Calculated properties

## rutile SnO2 (space group P42/mnm, No. 136), Ca atom occupying a Sn lattice site, charge -2, atom: Sn with 6 O at 1.99 to 2.09 Å, 3.2 Å from the defect
HSE06 ΔSCF on r²SCAN geometries results
remark: such values missed their lab check, which had only other elements
Sn 3d core-level binding energy shift from the defect-free crystal: -1.04 eV